Sn3TeSeS4, two-dimensional structure / DFT-r2SCAN / calculated smallest direct gap: 1.539 eV